{"formula": "Zr2AgB3", "sg": "P-3m1", "case": "(0001) surface", "xc": "DFT (r2SCAN)", "γ_surf [J/m^2]": 0.85}
{"formula": "Ag2HgGeTe4 (101) surface", "sg": "I-4", "xc": "r2SCAN+D4", "γ_surf [J/m^2]": 0.32}